compound & symmetry & case & method & remark & result \\
\hline
BaBPO5 & P3_221, #154 & - & r²SCAN & - & Ba root mean square displacement (1D RMSD) at 298 K 0.085 angstrom; B root mean square displacement (1D RMSD) at 298 K 0.077 angstrom; P root mean square displacement (1D RMSD) at 298 K 0.074 angstrom; O root mean square displacement (1D RMSD) at 298 K 0.099 angstrom \\
SrAg2GeS4 & I222, #23 & - & HSE06 + SOC & - & Seebeck coefficient along a at zero doping and T = 900 K -214 μV/K; b-axis Seebeck coefficient α_b (undoped, T = 900 K) -80 μV/K; intrinsic S_cc(900 K) -316 μV/K \\
sulvanite-type Cu3VTe4 & P-43m, #215 & holes & r2SCAN + SOC & The undoped crystal's own electrons and holes change the coefficient by 10 μV/K or more up to 10¹⁸ per cm³ at 600 K and up to 10¹⁹ at 900 K, and the second set's often at heavier doping and lower temperature too. Those values hang on the gap, and on giving electrons and holes the same relaxation time. r2SCAN usually makes a gap too narrow. HSE06 gives these bands a gap of 1.00 eV & thermoelectric power at 600 K and a carrier density of 1e+18 cm⁻³ 508 μV/K; thermoelectric power at 600 K and a carrier density of 1e+19 cm⁻³ 370 μV/K; thermoelectric power at 600 K and a carrier density of 1e+20 cm⁻³ 191 μV/K; thermoelectric power at 600 K and a carrier density of 1e+21 cm⁻³ 77 μV/K \\
Hg2As3Br & C2/c, #15 & - & r2SCAN and r2SCAN+rVV10 & - & ε_inf 11.7; ionic contribution to the dielectric constant 7.68; optical refractive index 3.42; optical anisotropy Δn 0.374; below-bandgap Fresnel reflectance 0.300; electronic part of the polarisability (α_el) 28.5 Å³ per formula unit \\
ordered CuIn0.5Al0.5Te2 & I-42m, #121 & - & r2SCAN+rVV10 and r2SCAN & - & second-order elastic constant C11 75.3 GPa; second-order elastic constant C12 46.4 GPa; second-order elastic constant C13 45.7 GPa; second-order elastic constant C33 77.0 GPa; second-order elastic constant C44 32.5 GPa; second-order elastic constant C66 33.7 GPa \\
BaCu2P4 & Fddd, #70 & electrons & HSE06 + SOC & - & peak τ-scaled power factor σS²/τ at room temperature 3.9 ×10¹⁰ W/(m K² s); peak τ-scaled power factor σS²/τ at 600 K 12 ×10¹⁰ W/(m K² s); peak τ-scaled power factor σS²/τ at 900 K 21 ×10¹⁰ W/(m K² s) \\
Hf(SO4)2 & Pnma, #62 & holes & r2SCAN + SOC & The holes are so heavy that they may hop rather than move in bands, which the calculation assumes & thermoelectric power at room temperature and a carrier density of 1e+18 cm⁻³ 761 μV/K; thermoelectric power at room temperature and a carrier density of 1e+19 cm⁻³ 562 μV/K; thermoelectric power at room temperature and a carrier density of 1e+20 cm⁻³ 366 μV/K; thermoelectric power at room temperature and a carrier density of 1e+21 cm⁻³ 178 μV/K \\
Ga(SO4)F & P-1 & at 600 K & r²SCAN & - & lattice thermal conductivity along the a axis within a single 100 nm grain 2.3 W m-1 K-1; κ_L ∥ b (within one 100 nm grain) 1.8 W m-1 K-1; intragrain lattice thermal conductivity along c for a grain size of 100 nm 2.0 W m-1 K-1 \\
ordered Rb0.5Li0.5Br & Cmcm, #63 & electrons & r2SCAN + SOC & - & peak τ-scaled power factor σS²/τ at room temperature 2.6 ×10¹⁰ W/(m K² s); peak τ-scaled power factor σS²/τ at 600 K 7.1 ×10¹⁰ W/(m K² s); peak τ-scaled power factor σS²/τ at 900 K 13 ×10¹⁰ W/(m K² s) \\
BaSbBr & P21/m & - & r2SCAN+rVV10 & - & phonon contribution to the Helmholtz free energy (T = 50 K) 16 meV per atom; phonon contribution to the Helmholtz free energy (T = 100 K) 8 meV per atom; phonon contribution to the Helmholtz free energy (T = 200 K) -22 meV per atom; phonon contribution to the Helmholtz free energy (T = 298 K) -65 meV per atom; phonon contribution to the Helmholtz free energy (T = 600 K) -240 meV per atom; phonon contribution to the Helmholtz free energy (T = 1000 K) -533 meV per atom \\
GdAlO3 & R-3c, #167 & - & r²SCAN & - & Δa/a (%) per 1% ΔV/V 0.32; axial strain ε_c (%) at a volume strain of 1% 0.37 \\
FeTeS & Pmn2_1, #31 & - & r²SCAN & without LO-TO splitting & highest optical phonon frequency at Γ 365 cm⁻¹ \\
Ba4P2O & Cmce & Ba 3d core level, reference: barium, in space group 229 & r²SCAN & - & core-electron binding energy (CEBE) measured from the VB top 779.51 eV; binding energy shift ΔE_B -0.99 eV; initial-state shift -1.98 eV; final-state part of the XPS binding energy shift 1.00 eV \\
chalcopyrite AgAlS2 & - & evaluated at temperature T = 300 K & r²SCAN & - & phonon thermal conductivity (κ_ph) 1.2 W m-1 K-1; lattice thermal conductivity κ_l in the absence of isotopic disorder 1.2 W m-1 K-1; phonon thermal conductivity for a grain size of 100 nm 0.95 W m-1 K-1; lattice thermal diffusivity α_L 0.72 mm²/s; heat capacity at constant volume (C_v) 1.71 MJ/(m³ K); heat-capacity-weighted phonon–phonon linewidth in per cent of frequency 4.3 \\
BiInSe2 & C2/m & - & HSE06 + SOC & - & undoped σ/τ along the least conducting axis at room temperature 5.5 ×10¹⁸ per Ω m s; undoped σ/τ along the least conducting axis at 600 K 5.6 ×10¹⁸ per Ω m s; undoped σ/τ along the least conducting axis at 900 K 5.9 ×10¹⁸ per Ω m s \\
FeMo2O8(O2) & P-1, #2 & - & r2SCAN+rVV10 & - & mean on-site interatomic force constant (IFC) for Fe 252 N/m; mean on-site interatomic force constant (IFC) for Mo 701 N/m; mean on-site interatomic force constant (IFC) for O 272 N/m \\
PdSnSe3 & C2/m, #12 & evaluated at temperature T = 600 K & r2SCAN+rVV10 & - & frequency at 50% cumulative lattice thermal conductivity 50 cm⁻¹; frequency at 90% cumulative lattice thermal conductivity 100 cm⁻¹ \\
RbErO2 & R-3m, #166 & electrons & r2SCAN + SOC & - & thermoelectric power at 900 K and a carrier density of 1e+18 cm⁻³ -670 μV/K; thermoelectric power at 900 K and a carrier density of 1e+19 cm⁻³ -472 μV/K; thermoelectric power at 900 K and a carrier density of 1e+20 cm⁻³ -278 μV/K; thermoelectric power at 900 K and a carrier density of 1e+21 cm⁻³ -111 μV/K \\
In5As3Se3 & Pmm2, #25 & - & r2SCAN+rVV10 and r2SCAN & - & maximum longitudinal piezoelectric stress coefficient 0.22 C/m²; max. longitudinal piezo coefficient d 5.0 pC/N; highest shear-mode piezoelectric charge coefficient 11.8 pC/N; hydrostatic d coefficient magnitude 0.9 pC/N; maximum longitudinal g coefficient 46.4 mV m/N; (k_t²)_max 0.6 % \\
Ag2TeSe2S & Cmc21 & - & r2SCAN+rVV10 & has imaginary modes & most negative vibrational frequency of the lattice -27 cm⁻¹; max. phonon frequency 328 cm⁻¹; ω_LO,max at Γ 328 cm⁻¹ \\
CsTmSiS4 & P2_12_12_1, #19 & - & r2SCAN and r2SCAN+rVV10 & - & ε_inf 4.33; ionic contribution to the dielectric constant 4.70; optical refractive index 2.08; optical anisotropy Δn 0.206; below-bandgap Fresnel reflectance 0.123; electronic part of the polarisability (α_el) 22.8 Å³ per formula unit \\
BaAg2O4 & I4_1/a, #88 & evaluated at temperature T = 300 K & r²SCAN & - & lattice thermal conductivity along the a axis within a single 100 nm grain 5.5 W m-1 K-1; κ_L ∥ b (within one 100 nm grain) 5.5 W m-1 K-1; intragrain lattice thermal conductivity along c for a grain size of 100 nm 5.7 W m-1 K-1 \\
KSn4(PO4)3 & R3c & - & r²SCAN & - & powder d_eff 1.22 pm/V; maximum second-order NLO coefficient d for co-polarized fundamental and SH waves 1.44 pm/V; Miller δ 0.103 pm/V \\
CaCu(SeO3)2 & C2/c, #15 & - & r2SCAN and HSE06 & - & ε_inf 3.36; ionic contribution to the dielectric constant 4.01; optical refractive index 1.83; optical anisotropy Δn 0.226; below-bandgap Fresnel reflectance 0.086; electronic part of the polarisability (α_el) 14.9 Å³ per formula unit \\
Cu2O & Imma & - & HSE06 + SOC & - & Seebeck coefficient along a at zero doping and T = 600 K -589 μV/K; Seebeck coefficient along a at zero doping and T = 900 K -393 μV/K; b-axis Seebeck coefficient α_b (undoped, T = 600 K) -629 μV/K; b-axis Seebeck coefficient α_b (undoped, T = 900 K) -422 μV/K; intrinsic S_cc(600 K) -259 μV/K; intrinsic S_cc(900 K) -157 μV/K \\
HfCoP & Pnma & electrons & HSE06 + SOC & - & thermoelectric power at 600 K and a carrier density of 1e+18 cm⁻³ -35 μV/K; thermoelectric power at 600 K and a carrier density of 1e+19 cm⁻³ -36 μV/K; thermoelectric power at 600 K and a carrier density of 1e+20 cm⁻³ -45 μV/K; thermoelectric power at 600 K and a carrier density of 1e+21 cm⁻³ -45 μV/K \\
ThTe2I2 & C2/m & at 300 K & r2SCAN+rVV10 & - & cutoff frequency for 50% of the phonon heat transport in 100 nm grains 24 cm⁻¹; cutoff frequency for 90% of the phonon heat transport in 100 nm grains 77 cm⁻¹ \\
TiPd5Ge & P4/mmm, #123 & - & r²SCAN & - & plasma energy ħω_p 2.7 eV; rms electron speed at E_F 0.37 ×10⁶ m/s; logarithmic average phonon frequency ω_log 17 meV; coupling-weighted RMS phonon energy 19 meV; λ⟨ω²⟩ 49 meV²; phonon energy at which the cumulative electron-phonon coupling λ(ω) reaches half its total 18 meV \\
double perovskite Sr2MgMoO6 & I4/m, #87 & holes & r2SCAN + SOC & - & thermoelectric power at 600 K and a carrier density of 1e+18 cm⁻³ 814 μV/K; thermoelectric power at 600 K and a carrier density of 1e+19 cm⁻³ 615 μV/K; thermoelectric power at 600 K and a carrier density of 1e+20 cm⁻³ 417 μV/K; thermoelectric power at 600 K and a carrier density of 1e+21 cm⁻³ 221 μV/K \\
AgNiIrF6 & P-31c, #163 & - & r2SCAN+U & - & rms displacement of F along c at 298 K 0.151 angstrom; root-mean-square displacement of fluorine perpendicular to the c axis at 298 K 0.126 angstrom \\
CuGa3As2Te2 & P-4m2 & - & r2SCAN+rVV10 & - & rms displacement of Cu along c at 298 K 0.118 angstrom; root-mean-square displacement of copper perpendicular to the c axis at 298 K 0.120 angstrom; rms displacement of Ga along c at 298 K 0.099 angstrom; root-mean-square displacement of gallium perpendicular to the c axis at 298 K 0.097 angstrom; rms displacement of As along c at 298 K 0.092 angstrom; root-mean-square displacement of arsenic perpendicular to the c axis at 298 K 0.088 angstrom \\
Fe3AlC & R-3m & - & r²SCAN & - & Δa/a (%) per 1% ΔV/V 0.28; axial strain ε_c (%) at a volume strain of 1% 0.43 \\